compound, space group, method, theoretical band gap [eV]
Nb1 V5, No. 12, HSE06, 0.00